Computed values

With LDA, we obtain for In2Al3P4Sb in R3m (+2% biaxial strain in the (11-20) plane) a V/N of 24 Å3/atom.
Calculations on BaBi2O4 in C2/m (under 6 GPa) with rVV10 yield a V/N of 17 Å3/atom.